First-principles data

| Crystal | Space group | Functional | Remark | Result |
|---|---|---|---|---|
| Li2O6PV | Pna21 | DFT (r2SCAN) | - | elastic constant C11 105 GPa; elastic constant C12 24.2 GPa; elastic constant C13 48.4 GPa; elastic constant C22 158 GPa; elastic constant C23 34.3 GPa; elastic constant C33 154 GPa |
| NiCu4Al5 intermetallic | C2/m | DFT (r2SCAN) | - | elastic constant C44 89.0 GPa; elastic constant C55 62.4 GPa; elastic constant C66 78.5 GPa; elastic constant C15 10.4 GPa; elastic constant C25 -0.2 GPa; elastic constant C35 18.2 GPa |
| HfTiI6 (hafnium titanium iodide) | C2/m | r²SCAN+U+rVV10 | - | elastic constant C46 0.7 GPa |
| BiCrO4 (bismuth chromium oxide) | P2/c | r²SCAN+U+rVV10 | - | elastic constant C44 34.2 GPa; elastic constant C55 41.0 GPa; elastic constant C66 46.7 GPa; elastic constant C15 12.2 GPa; elastic constant C25 -16.9 GPa; elastic constant C35 27.4 GPa |
| Ba3AlSb2O9 | P-3m1 | DFT (r2SCAN) | - | elastic constant C11 291 GPa; elastic constant C12 93.6 GPa; elastic constant C13 79.2 GPa; elastic constant C33 308 GPa; elastic constant C44 85.4 GPa; elastic constant C14 20.8 GPa |
| Y3Ag3Bi4 intermetallic | I-43d | r²SCAN+rVV10 | - | elastic constant C11 113 GPa; elastic constant C12 49.7 GPa; elastic constant C44 37.0 GPa |
| Al2Ca2MgO12Si3 | P1 | DFT (r2SCAN) | - | elastic constant C11 259 GPa; elastic constant C12 72.5 GPa; elastic constant C13 75.0 GPa; elastic constant C22 255 GPa; elastic constant C23 76.3 GPa; elastic constant C33 268 GPa |
| Cu3F3MoO3 | R3 | DFT (r2SCAN) | elastically unstable | elastic constant C11 123 GPa; elastic constant C12 119 GPa; elastic constant C13 33.5 GPa; elastic constant C33 61.0 GPa; elastic constant C44 1.6 GPa; elastic constant C14 -0.3 GPa |
| C16H30N2O4 | C2 | r²SCAN+rVV10 | - | elastic constant C46 -3.0 GPa |
| Ge5SeS4 | C2/m | DFT (r2SCAN) | - | elastic constant C46 -22.4 GPa |
| orthorhombic NiSi | Pnma | DFT (r2SCAN) | - | elastic constant C44 120 GPa; elastic constant C55 143 GPa; elastic constant C66 141 GPa |
| Mg8AuZn2 | Immm | DFT (r2SCAN) | - | elastic constant C11 97.2 GPa; elastic constant C12 45.9 GPa; elastic constant C13 13.0 GPa; elastic constant C22 68.3 GPa; elastic constant C23 53.0 GPa; elastic constant C33 89.5 GPa |